Compound; Symmetry; System; Theory; Computed energy gap [eV]
Fe₂MnNi₆Si₃O₁₆; #160; -; DFT-HSE06; 2.06
Ba₄As₂Te; #9; -; DFT-HSE06; 1.76
MoNb₂O₆; #193; -; DFT-r2SCAN; 0.00
SnCoBi₂O₆; #14; -; r2SCAN+U+rVV10; 2.58
MoNiCuO₅; #15; -; DFT-r2SCAN; 0.92
Te₂SO₇; #31; treated as non-magnetic; r2SCAN+rVV10; 4.07
PNF2; Cmc21; -; DFT-HSE06; 7.66
PbBa₃Se₄; #221; -; DFT-HSE06; 2.09
Be₂PtB₂; #59; -; DFT-r2SCAN; 0.00
HfInYTe₅; #147; -; r2SCAN+rVV10; 0.00
Pd2TiO6; Cmmm; -; r2SCANh; 0.51
Sc₂CaO₄; #227; -; DFT-HSE06; 5.57